Calculated properties

GeH4 adsorbate on a hydroxylated monoclinic HfO2(001) surface with a bridging OH coverage of 7.6 per nm², non-dissociative adsorption, θ = 0.95 nm⁻² by r2SCAN+rVV10 → surface deformation energy 0.02 eV, adsorbate deformation energy 0.01 eV, interaction energy between the deformed adsorbate and the deformed surface -0.37 eV, nonlocal dispersion component of E_ads -0.19 eV, ZPE change on adsorption 0.03 eV, maximum harmonic frequency of the adsorbate 2193 cm^-1
Ti(NMe2)4 adsorbed on bare Cu2O(111), non-dissociative adsorption, θ = 0.81 nm⁻² by r2SCAN+rVV10 (remark: partly dissociated, with a bond stretched by over 18%) → surface deformation energy 1.12 eV, adsorbate deformation energy 3.26 eV, interaction energy between the deformed adsorbate and the deformed surface -7.79 eV, nonlocal dispersion component of E_ads -1.05 eV
EtOH adsorbed on GaN(0001), with three F for every four top Ga atoms, non-dissociative adsorption, θ = 0.95 nm⁻² by r2SCAN+rVV10 (remark: the slab has an unscreened polarization field; a bond of the surface opens) → surface deformation energy 0.75 eV, adsorbate deformation energy 0.12 eV, interaction energy between the deformed adsorbate and the deformed surface -2.98 eV, nonlocal dispersion component of E_ads -0.23 eV
WF6 adsorbed on TiN(111), with a full layer of F in the places of the next N, coverage 1.08 per nm², intact by r2SCAN+rVV10 (remark: an idealized termination) → surface deformation energy 0.02 eV, adsorbate deformation energy 0.02 eV, interaction energy between the deformed adsorbate and the deformed surface -0.48 eV, nonlocal dispersion component of E_ads -0.25 eV
InMe3 adsorbed on amorphous Ta2O5 with 4.7 OH per nm², non-dissociative adsorption, θ = 0.79 nm⁻² by r2SCAN+rVV10 (remark: partly dissociated, with a bond stretched by over 18%; distant slab atoms move, so it may depend on the cell's size; one small patch, and a learned potential made the glass; the surface is metastable, as it has a lower form) → surface deformation energy 1.69 eV, adsorbate deformation energy 2.07 eV, interaction energy between the deformed adsorbate and the deformed surface -5.06 eV, nonlocal dispersion component of E_ads -0.46 eV
CoCp(CO)2 adsorbed on bare wurtzite ZnO(10-10), non-dissociative adsorption, θ = 0.75 nm⁻² by r2SCAN+rVV10 → surface deformation energy 1.67 eV, adsorbate deformation energy 1.49 eV, interaction energy between the deformed adsorbate and the deformed surface -5.20 eV, nonlocal dispersion component of E_ads -0.55 eV
octafluorocyclobutane adsorbed on hydroxylated rutile SnO2(110), with 4.7 terminal OH and 4.7 bridging OH per nm², non-dissociative adsorption, θ = 0.78 nm⁻² by r2SCAN+rVV10 → surface deformation energy 0.01 eV, adsorbate deformation energy 0.01 eV, interaction energy between the deformed adsorbate and the deformed surface -0.51 eV, nonlocal dispersion component of E_ads -0.35 eV
WCl5 adsorbed on Si(100)-(2×1), with one NH2 and one H on each dimer, and every NH2 on the same side of the row, coverage 0.85 per nm², intact by r2SCAN+rVV10 (remark: the gap nearly closes, so it's sensitive to the cell and method) → surface deformation energy 0.41 eV, adsorbate deformation energy 0.54 eV, interaction energy between the deformed adsorbate and the deformed surface -2.64 eV, nonlocal dispersion component of E_ads -0.46 eV, ZPE change on adsorption 0.02 eV, maximum harmonic frequency of the adsorbate 385 cm^-1
enol tautomer of acetylacetone adsorbed on bare Ag(111), non-dissociative adsorption, θ = 0.87 nm⁻² by r2SCAN+rVV10 → surface deformation energy 0.01 eV, adsorbate deformation energy 0.02 eV, interaction energy between the deformed adsorbate and the deformed surface -0.82 eV, nonlocal dispersion component of E_ads -0.50 eV
pyridine adsorbed on diamond(111), with one H on each top C atom, non-dissociative adsorption, θ = 1.14 nm⁻² by r2SCAN+rVV10 → surface deformation energy 0.00 eV, adsorbate deformation energy 0.00 eV, interaction energy between the deformed adsorbate and the deformed surface -0.41 eV, nonlocal dispersion component of E_ads -0.32 eV
NF3 adsorbed on bare GaAs(110), coverage 0.74 per nm², intact by r2SCAN+rVV10 (remark: at best metastable, as a reacted form is lower in r2SCAN+rVV10) → surface deformation energy 0.01 eV, adsorbate deformation energy 0.01 eV, interaction energy between the deformed adsorbate and the deformed surface -0.26 eV, nonlocal dispersion component of E_ads -0.16 eV, ZPE change on adsorption 0.02 eV, maximum harmonic frequency of the adsorbate 1045 cm^-1
NH2/α-quartz SiO2(0001) (9.7 F nm⁻²), non-dissociative adsorption, θ = 0.70 nm⁻² by r2SCAN+rVV10 → surface deformation energy 1.03 eV, adsorbate deformation energy 0.05 eV, interaction energy between the deformed adsorbate and the deformed surface -1.54 eV, nonlocal dispersion component of E_ads -0.12 eV, ZPE change on adsorption 0.15 eV, maximum harmonic frequency of the adsorbate 3547 cm^-1
atomic N adsorbed on fluorinated α-Al2O3(0001), with 5.1 terminal F and 5.1 bridging F per nm², 0.73/nm² coverage by r2SCAN+rVV10 (remark: a bond of the surface opens) → surface deformation energy 2.44 eV, interaction energy between the deformed adsorbate and the deformed surface -2.59 eV, nonlocal dispersion component of E_ads -0.11 eV, ZPE change on adsorption 0.09 eV, maximum harmonic frequency of the adsorbate 967 cm^-1
NH2 adsorbed on Ge(111), with one H on each top Ge atom, coverage 0.80 per nm², intact by r2SCAN+rVV10 (remark: at best metastable, as a reacted form is lower in r2SCAN+rVV10; a bond of the surface opens) → surface deformation energy 1.75 eV, adsorbate deformation energy 0.03 eV, interaction energy between the deformed adsorbate and the deformed surface -2.58 eV, nonlocal dispersion component of E_ads -0.12 eV, ZPE change on adsorption 0.18 eV, maximum harmonic frequency of the adsorbate 3548 cm^-1
ethanethiol on the clean Ru(10-10) surface, non-dissociative adsorption, θ = 1.09 nm⁻² by r2SCAN+rVV10 (remark: at best metastable, as a reacted form is lower in r2SCAN+rVV10) → surface deformation energy 0.05 eV, adsorbate deformation energy 0.03 eV, interaction energy between the deformed adsorbate and the deformed surface -2.26 eV, nonlocal dispersion component of E_ads -0.41 eV
SiH2Cl2/Ni(100), clean surface, non-dissociative adsorption, θ = 1.04 nm⁻² by r2SCAN+rVV10 (remark: at best metastable, as a reacted form is lower in r2SCAN+rVV10) → surface deformation energy 0.10 eV, adsorbate deformation energy 0.03 eV, interaction energy between the deformed adsorbate and the deformed surface -0.87 eV, nonlocal dispersion component of E_ads -0.41 eV, ZPE change on adsorption 0.00 eV, maximum harmonic frequency of the adsorbate 2259 cm^-1